DFT results

crystal & symmetry & system & functional & remark & result \\
\hline
LaPtAuAl$_{2}$ & No. 129 & - & PET-OMAD-S (machine-learned potential) & - & compression modulus 104 GPa \\
Ti5Ir6Zn & C2/m & - & optPBE-vdW & - & N(E) within ~0.4 eV of E$_{F}$ 0.703 states/eV per atom \\
ScI$_{3}$ (scandium iodide) & - & Y atom occupying a Sc lattice site in a sheet, on 1 of 8 sublattice sites & N12-SX & - & calculated widest band gap in the vicinity of the Fermi level 3.318 eV; calculated E$_{gap}$ (HOMO-LUMO) 3.318 eV \\
In3GaAl2As6 & Cm & neutral Al vacancy (site 1 of 2), 36-atom cell, from the pure elements & DFT (LDA) & doubtful: it includes the strain energy of another functional's geometry & E$_{form}$ 4.16 eV \\
Pd$_{2}$In$_{3}$ & No. 164 & Ir atom occupying a Pd lattice site, on 1 of 12 sublattice sites & PET-OMat-S (machine-learned potential) & - & substitution energy E$_{sub}$ 0.72 eV \\
AuHf & No. 129 & neutral O interstitial, periodic cell with 32 atoms & DFT-r2SCAN & - & N(E) within ~0.4 eV of E$_{F}$ 0.434 states/eV per atom \\
Ti$_{10}$VSb$_{5}$ & No. 5 & - & optB88-vdW & - & N(E) within ~0.4 eV of E$_{F}$ 1.058 states/eV per atom \\
MgCd$_{5}$S$_{2}$Te$_{4}$ & No. 156 & P atom occupying a Te lattice site (site 3 of 4), on 1 of 12 sublattice sites & DFT-r2SCAN & doubtful & total spin magnetic moment of the cell 0.145 Bohr magnetons; highest spin moment of any atom 0.058 Bohr magnetons \\
ZrTiN & No. 12 & neutral vacant Zr site, relative to the pure elements, supercell of 36 atoms & DFT-HSE06 & doubtful: it includes the strain energy of another functional's geometry & E$_{form}$ 3.79 eV \\
HgZn5Se3Te3 & Cm & neutral Se-on-Te antisite (site 2 of 3), 36-atom cell, from the pure elements & DFT-r2SCAN & - & E$_{form}$ -0.49 eV \\
SrAg$_{2}$Te$_{2}$(11$\bar{2}$0) & No. 164 & 9.3 Å thick & r2SCAN+rVV10 & - & E$_{vac}$ − E$_{VBM}$ 4.61 eV \\
ordered Na$_{0.8}$Li$_{0.2}$I & No. 71 & neutral vacant Li site, periodic cell with 50 atoms & DFT-r2SCAN & - & mean outward relaxation of the nearest neighbours around the defect 0.141 Å; maximum displacement of a host atom from its unrelaxed position 0.198 Å \\
Pb$_{3}$CdS$_{4}$(1 0 0) & No. 44 & 8.1 Å thick & HSE12+SOC & - & E$_{vac}$ − E$_{VBM}$ 5.49 eV \\
Cs$_{2}$Se (cesium selenide) & - & film, in (010) orientation,, approx. thickness 10 Å, Rb instead of the outermost Cs & DFT (LDA) & - & electron affinity χ 1.61 eV \\
Ca5Ag3 & Fmmm & neutral Ag interstitial, 32-atom cell & r2SCAN-L & - & N(E) within ~0.4 eV of E$_{F}$ 0.672 states/eV per atom \\
V$_{8}$Cr(1 0 0) & No. 139 & 4.4 Å thick & DFT-r2SCAN & - & work function Φ 3.76 eV \\